First-principles data

1. Nb8AsSe (P21/m), element: As: DFT (r2SCAN) electric field gradient Vzz at the As site 3.73 10²¹ V/m², arsenic quadrupole asymmetry parameter 0.06, ⁷⁵As quadrupolar coupling constant CQ 28.0 MHz, As-75 NQR line position 14.0 MHz